Calculations on CH₃OH* on (CH₃)₃CN-precovered Mo(110), 2.9 (CH₃)₃CN nm⁻² (1.75 nm² cell) with rev-vdW-DF2 yield a shortest interfacial O–Mo bond, adsorbate O to surface Mo of 2.37 Å, a length of the C–H bond in the adsorbed state of 1.10 Å, a length of the C–O bond in the adsorbed state of 1.44 Å and a length of the O–H bond in the adsorbed state of 0.99 Å.